Computed values

O_As near the Al2O3/As-terminated In0.5Ga0.5As(001) interface (distance from interface 1 4.4 Å, within In0.5Ga0.5As, upper (001) face ending in As and adjoining Al2O3) was studied in TASK (remark: one site in one model; a metastable level in HSE06; includes a wider rearrangement of the stack; the same calculation in HSE06 missed its lab check), where its energy of the 0/-1 transition level relative to the valence-band edge of In0.5Ga0.5As equals 0.26 eV.